We ran B2GP-PLYP-D3(BJ)//ωB97X-D3(BJ) on the electron-induced loss of a singly charged fluorine cation from gas-phase TiF2(NH2) leaving neutral TiF(NH2) and 2 free electrons (remark: not checked against measurements) and found that its thermochemical threshold energy at 0 K is 23.85 eV. We ran ωB97M-V//ωB97X-D3(BJ) on the gas-phase dissociative ionization e⁻ + CoCp(CO)(PH3) → CoCp(PH3)⁺ + CO + 2 e⁻ (remark: not checked against measurements; the double hybrid and the other functionals disagree) and found that its thermochemical threshold energy at 0 K is 7.34 eV. When the gas-phase ion-pair formation e⁻ + Ir(allyl)2 → Ir(allyl)⁺ + allyl⁻ + e⁻ is calculated with B2GP-PLYP-D3(BJ)//ωB97X-D3(BJ) (remark: not checked against measurements), the thermochemical threshold energy at 0 K is 10.23 eV. When the electron-induced loss of a singly charged fluorine cation from gas-phase HfF2(NH3) leaving neutral HfF(NH3) and 2 free electrons is calculated with ωB97M-V//ωB97X-D3(BJ) (remark: not checked against measurements; the spin-orbit correction may lower a closed shell slightly too much), the thermochemical threshold energy at 0 K is 24.14 eV. When the gas-phase ion-pair formation e⁻ + GaMe(tBu) → GaMe⁺ + tBu⁻ + e⁻ is calculated with r2SCAN-D4//ωB97X-D3(BJ) (remark: not checked against measurements), the thermochemical threshold energy at 0 K is 8.88 eV. We ran r2SCAN-D4//ωB97X-D3(BJ) on the gas-phase dissociative ionization e⁻ + n-C3F7OCH3 → C2F5⁺ + CH3OCF2 + 2 e⁻ (parent molecule: heptafluoropropyl methyl ether) and found that its thermochemical threshold energy at 0 K is 12.88 eV. We ran r2SCAN-D4//ωB97X-D3(BJ) on the gas-phase dissociative electron attachment e⁻ + MoCl4(NEt2) → MoCl4 + NEt2⁻ (remark: not checked against measurements) and found that its thermochemical threshold energy at 0 K is 1.21 eV. We ran ωB97M-V//ωB97X-D3(BJ) on the gas-phase dissociative electron attachment e⁻ + TaEtCl3 → TaEtCl2⁻ + Cl (remark: not checked against measurements; a ground state's spin is unsure) and found that its thermochemical threshold energy at 0 K is 3.57 eV. When the gas-phase dissociative ionization e⁻ + HfMe(NMe2) → HfMe + NMe2⁺ + 2 e⁻ is calculated with B2GP-PLYP-D3(BJ)//ωB97X-D3(BJ) (remark: not checked against measurements; the spin-orbit correction may lower a closed shell slightly too much; a ground state's spin is unsure; the ion is taken intact, though it has a lower isomer), the thermochemical threshold energy at 0 K is 12.93 eV. We ran CCSD(T)//ωB97X-D3(BJ) on the gas-phase DEA reaction TaO2F + e⁻ → TaO2⁻ + F (remark: not checked against measurements) and found that its thermochemical threshold energy at 0 K is 3.54 eV. When the gas-phase dissociative electron attachment e⁻ + PF3 → PF2⁻ + F is calculated with PBE0-D3(BJ)//ωB97X-D3(BJ) (remark: not checked against measurements), the thermochemical threshold energy at 0 K is 4.79 eV. When the gas-phase dissociative ionization e⁻ + CdMe2 → CdMe⁺ + CH3 + 2 e⁻ is calculated with CCSD(T)//ωB97X-D3(BJ) (remark: not checked against measurements), the thermochemical threshold energy at 0 K is 9.72 eV. We ran r2SCAN-D4//ωB97X-D3(BJ) on electron-impact cracking of C2H3Cl gas to CH2CCl⁺ + H + 2e⁻ (parent molecule: chloroethylene) and found that its thermochemical threshold energy at 0 K is 12.56 eV. We ran B2GP-PLYP-D3(BJ)//ωB97X-D3(BJ) on the gas-phase dissociative electron attachment e⁻ + GaMe2(SH) → GaMe(SH)⁻ + CH3 (remark: not checked against measurements) and found that its thermochemical threshold energy at 0 K is 1.52 eV. When the gas-phase dissociative ionization e⁻ + InBr3(NCMe) → InBr2(NCMe)⁺ + Br + 2 e⁻ (NCMe: acetonitrile) is calculated with ωB97M-V//ωB97X-D3(BJ) (remark: not checked against measurements), the thermochemical threshold energy at 0 K is 9.86 eV. When the gas-phase dissociative ionization e⁻ + RhCp(CO)(PMe3) → Rh(CO)(PMe3) + Cp⁺ + 2 e⁻ is calculated with ωB97M-V//ωB97X-D3(BJ) (remark: not checked against measurements), the thermochemical threshold energy at 0 K is 11.92 eV.